First-principles data

We ran ωB97M-V//r2SCAN+rVV10 on the reaction Al* + 3 F* + 2 H(Me2amd)(g) → Al vacancy + AlF(Me2amd)2(g) + 2 HF(g) (Me2amd = N,N'-dimethylacetamidinate) at a top Al atom (originally bonded to 4 F and 2 O) on AlOF in the amorphous phase (surface: rebuilt, cell area: 1.39 nm²) (remark: r2SCAN+rVV10 missed its lab check on which materials etch; one site of one small amorphous model) and found that its total reaction energy per atom removed is 5.61 eV. When the etch reaction ZrF4(s) + 4 HCl(g) → ZrCl4(g) + 4 HF(g) of bulk ZrF4 (C2/c) is calculated with HSE06-D3(BJ)//r2SCAN+rVV10 (remark: only r2SCAN+rVV10 has a lab check's verdict), the total reaction energy per atom removed is 2.84 eV. When the reaction Zr* + 4 F* + Sn(acac)2(g) → Zr vacancy + ZrF3(acac)(g) + SnF(acac)(g) at a top Zr atom (originally bonded to 6 F) on ZrF4 in the amorphous phase (simulation cell with a 1.39 nm² cross-section parallel to the surface) is calculated with r2SCAN+rVV10 (remark: this method missed its lab check on which materials etch; one site of one small amorphous model), the total reaction energy per atom removed is 2.52 eV. We ran ωB97M-V//r2SCAN+rVV10 on the reaction Hf* + 4 F* + 2 SiCl4(g) → Hf vacancy + HfF2Cl2(g) + 2 SiFCl3(g) at a top Hf atom (originally bonded to already come out onto the surface, 6.3 Å from its site, and has 6 F) on fluorinated m-HfO2(-111) with 18.3 F/nm² (surface: rebuilt, cell area: 1.31 nm²) (remark: r2SCAN+rVV10 missed its lab check on which materials etch; the surface has many rebuilt forms, and lower ones may exist; the surface is metastable, as it has a lower form) and found that its total reaction energy per atom removed is 2.27 eV. When the reaction Al* + 3 F* + 2 H(Me2amd)(g) → Al vacancy + AlF(Me2amd)2(g) + 2 HF(g) (Me2amd = N,N'-dimethylacetamidinate) at a top Al atom (originally bonded to 5 F) on α-AlF3(01-12) at its fivefold site (1.92 nm² cell) is calculated with rev-vdW-DF2//r2SCAN+rVV10 (remark: r2SCAN+rVV10 missed its lab check on which materials etch), the total reaction energy per atom removed is 5.00 eV. When the reaction Sn* + 4 F* + 2 Sn(acac)2(g) → Sn vacancy + SnF2(acac)2(g) + 2 SnF(acac)(g) at a top Sn atom (originally bonded to 5 O and 1 F) on SnO2(110) (rutile, fluorinated, F coverage 9.3 nm⁻²) (simulation cell with a 1.29 nm² cross-section parallel to the surface) is calculated with ωB97M-V//r2SCAN+rVV10 (remark: r2SCAN+rVV10 missed its lab check on which materials etch; sensitive to the slab's thickness), the total reaction energy per atom removed is 4.62 eV. When the reaction Al* + 3 F* + 2 SiH4(g) → Al vacancy + AlH2F(g) + 2 SiH3F(g) at a top Al atom (originally bonded to 2 O and 2 F) on amorphous Al2O3 (7.2 F nm⁻²) (simulation cell with a 1.11 nm² cross-section parallel to the surface) is calculated with RPBE//r2SCAN+rVV10 (remark: r2SCAN+rVV10 missed its lab check on which materials etch; one patch of a glass that a learned potential made; the surface is metastable, as it has a lower form), the total reaction energy per atom removed is 2.89 eV. We ran HSE06-D3(BJ)//r2SCAN+rVV10 on the reaction In* + 3 F* + 2 Ga(NMe2)3(g) → In vacancy + InF(NMe2)2(g) + 2 GaF(NMe2)2(g) at a top In atom (originally bonded to 3 O and 3 F) on fluorinated In2O3(111) surface of the bixbyite phase at a F coverage of 3.4 nm⁻² (simulation cell with a 1.78 nm² cross-section parallel to the surface) (remark: r2SCAN+rVV10 missed its lab check on which materials etch) and found that its total reaction energy per atom removed is 5.65 eV. We ran RPBE//r2SCAN+rVV10 on the reaction In* + 3 F* + HBr(g) → In vacancy + InF2Br(g) + HF(g) at a top In atom (originally bonded to 6 F) on InF3(01-12) (simulation cell with a 1.17 nm² cross-section parallel to the surface) (remark: r2SCAN+rVV10 missed its lab check on which materials etch) and found that its total reaction energy per atom removed is 2.51 eV. When the reaction Ga* + 3 F* + 2 CO(g) → Ga vacancy + GaF3(CO)2(g) at a top Ga atom (originally bonded to 3 F and 2 O) on fluorinated β-Ga2O3 (010) surface with an F coverage of 11.6 nm⁻² (simulation cell with a 1.37 nm² cross-section parallel to the surface) is calculated with r2SCAN+rVV10 (remark: not checked against measurements; the surface is metastable, as it has a lower form), the total reaction energy per atom removed is 3.96 eV. When the reaction Hf* + 4 F* + 2 CH4(g) → Hf vacancy + HfF2(CH3)2(g) + 2 HF(g) at a top Hf atom (originally bonded to 6 F) on HfF4 in the amorphous phase (simulation cell with a 1.39 nm² cross-section parallel to the surface) is calculated with r2SCAN+rVV10 (remark: this method missed its lab check on which materials etch; one site of one small amorphous model), the total reaction energy per atom removed is 7.70 eV. When the reaction Ni* + 2 CH3OH(g) → Ni vacancy holding 2 H + Ni(OCH3)2(g) at a top Ni atom (originally bonded to 5 O) on bare NiO(100) (1.38 nm² cell) is calculated with ωB97M-V//r2SCAN+rVV10 (remark: r2SCAN+rVV10 missed its lab check on which materials etch), the total reaction energy per atom removed is 2.42 eV. When the reaction Hf* + 4 F* + 3 HBr(g) → Hf vacancy + HfFBr3(g) + 3 HF(g) at a top Hf atom (originally bonded to 6 F) on HfOF2 in the amorphous phase (simulation cell with a 1.39 nm² cross-section parallel to the surface) is calculated with ωB97M-V//r2SCAN+rVV10 (remark: r2SCAN+rVV10 missed its lab check on which materials etch; one site of one small amorphous model), the total reaction energy per atom removed is 3.63 eV. When the reaction Y* + 3 F* + NH3(g) → Y vacancy + YF3(NH3)(g) at a top Y atom (originally bonded to 8 F) on YF3(010) (simulation cell with a 1.66 nm² cross-section parallel to the surface) is calculated with HSE06-D3(BJ)//r2SCAN+rVV10 (remark: not checked against measurements), the total reaction energy per atom removed is 4.63 eV. When the etch reaction ScF3(s) + 3 H(Me2amd)(g) → Sc(Me2amd)3(g) + 3 HF(g) (Me2amd = N,N'-dimethylacetamidinate) of ScF3 bulk phase (Pm-3m) is calculated with r2SCAN+rVV10, the total reaction energy per atom removed is 4.84 eV. When the reaction Ir* + 3 HCOOH(g) → Ir(HCOO)3(g) + 1.5 H2(g) at the added Ir atom (originally bonded to 3 Ir) on Ir(111) carrying one adatom (simulation cell with a 1.59 nm² cross-section parallel to the surface) is calculated with r2SCAN+rVV10 (remark: not checked against measurements), the total reaction energy per atom removed is 0.89 eV. When the reaction Ni* + 2 Cl* + 2 N2H4(g) → Ni vacancy + NiCl2(N2H4)2(g) at a top Ni atom (originally bonded to 5 Cl) on NiCl2(10-14) (simulation cell with a 1.44 nm² cross-section parallel to the surface) is calculated with ωB97M-V//r2SCAN+rVV10 (remark: not checked against measurements; another spin state is close in energy), the total reaction energy per atom removed is 0.94 eV. When the reaction Co* + 2 Cl* + 2 pyridine(g) → CoCl2(py)2(g) (py = pyridine) at the added Co atom (originally bonded to 4 Cl) on CoCl2(10-14) surface with one added formula unit of CoCl2 (simulation cell with a 1.49 nm² cross-section parallel to the surface) is calculated with HSE06-D3(BJ)//r2SCAN+rVV10 (remark: not checked against measurements), the total reaction energy per atom removed is -1.19 eV. When the reaction Rh* + 3 Hhfac(g) → Rh(hfac)3(g) + 1.5 H2(g) at the added Rh atom (originally bonded to 3 Rh) on Rh(111) carrying one adatom (simulation cell with a 1.55 nm² cross-section parallel to the surface) is calculated with r2SCAN+rVV10 (remark: not checked against measurements; r2SCAN+rVV10's magnetism here may be an artefact), the total reaction energy per atom removed is -1.37 eV. We ran rev-vdW-DF2//r2SCAN+rVV10 on the reaction Hf* + 4 Cl* + H(Me2amd)(g) → Hf vacancy + HfCl3(Me2amd)(g) + HCl(g) (Me2amd = N,N'-dimethylacetamidinate) at a top Hf atom (originally bonded to 4 O and 3 Cl) on Cl-terminated m-HfO2(-111) (9.2 Cl nm⁻²) (simulation cell with a 1.31 nm² cross-section parallel to the surface) (remark: r2SCAN+rVV10 missed its lab check on which materials etch; includes the strain of a crowded layer; may include a rearrangement of the surface) and found that its total reaction energy per atom removed is 0.76 eV. When the etch reaction CuCl2(s) + C2H6(g) → CuCl(C2H5)(g) + HCl(g) of bulk CuCl2 (C2/m) is calculated with HSE06-D3(BJ)//r2SCAN+rVV10 (remark: only r2SCAN+rVV10 has a lab check's verdict), the total reaction energy per atom removed is 3.46 eV. We ran r2SCAN+rVV10 on the reaction La* + 3 F* + 2 SiBr4(g) → La vacancy + LaFBr2(g) + 2 SiFBr3(g) at a top La atom (originally bonded to 9 F) on LaF3(0001) (simulation cell with a 1.33 nm² cross-section parallel to the surface) (remark: this method missed its lab check on which materials etch) and found that its total reaction energy per atom removed is 5.12 eV. We ran r2SCAN+rVV10 on the etch reaction 1/2 Cu2O(s) + Hhfac(g) → Cu(hfac)(g) + 0.5 H2O(g) of Cu2O bulk phase (Pn-3m) and found that its total reaction energy per atom removed is 1.81 eV. We ran HSE06-D3(BJ)//r2SCAN+rVV10 on the reaction La* + 3 Cl* + THF(g) → La vacancy + LaCl3(THF)(g) at a top La atom (originally bonded to 8 Cl) on LaCl3(10-10) (simulation cell with a 1.96 nm² cross-section parallel to the surface) (remark: not checked against measurements) and found that its total reaction energy per atom removed is 3.78 eV.